Calculated properties

HSE gives the (001) surface of Lu2ZrO5 [Cmcm] (16.1 Å film) a surface energy σ of 1.41 J/m^2.
r2SCAN+SOC gives La2 Mg3 Pd2(100) surface [C2/m] (9.6 Å film) (remark: doubtful: it includes the strain energy of another functional's geometry) a surface energy σ of 1.03 J/m^2.